[r2SCAN+rVV10] Ti2PbC (P63/mmc): heat of formation = -0.71 eV/atom
[r²SCAN] LaCuZnAsP (P3m1): static k value = 25.6
[HSE] Ba2PtTe (R-3m): calculated electronic band gap = 1.59 eV
[r²SCAN] CsY2S3 (P-3m1, #164): electron-phonon resistivity at 300 K = 70.9 μΩ cm
[rev-vdW-DF2] PtP2S7 (C2, #5): heat of formation = -0.20 eV/atom
[r2SCAN+U] orthorhombic lanthanum orthochromite: lowest Γ-point optical phonon frequency across both magnetic orders = 71 cm-1, Γ-point spin-phonon shift = 24 cm-1
[DD-r2SCANH with spin-orbit coupling] Ba2BiScO5 (I4mm, #107): excess of the smallest direct bandgap over the fundamental bandgap at the DD-r2SCANH level = 0.43 eV
[r²SCAN] zirconium monogermanide (Cmcm, #63): magnetic moment per atom = 0.00 μB per atom
[r²SCAN] Bi2Te (P-3m1): volume per atom = 36.2 Å³ per atom
[r²SCAN] Sc2(CN2)3 (R-3c): electronic part of the relative permittivity (εel) = 4.32, frequency of the lowest-lying optic mode at the zone centre = 74 cm-1, highest optical phonon frequency for q → 0 including the nonanalytic term = 2279 cm-1, lowest polar transverse optical phonon frequency ωTO = 209 cm-1, static birefringence Δn(0) = 1.52
[r²SCAN] CuAuS (Cmme, #67): heat of formation = -0.12 eV/atom
[r2SCAN with independent particles and rev-vdW-DF2's gap, where absorption reaches 1 per μm] α-titanium nitride bromide (Pmmn, #59): photon energy at which the absorption coefficient reaches 1 μm⁻¹ = 0.58 eV